Calculated properties

The (010) facet of monoclinic YInSe3 [P2_1/m] (6.2 Å slab) was studied in HSE06, where its calculated band-gap energy equals 2.36 eV.

Within rMS-RPBEl, substitutional zinc on the aluminum site (ZnAl) in tetragonal SrTaIr2Al [I-4m2] (1-in-5 replacement) is found to have a D(E) averaged from about 0.4 eV below to about 0.4 eV above EF of 0.668 states/eV per atom.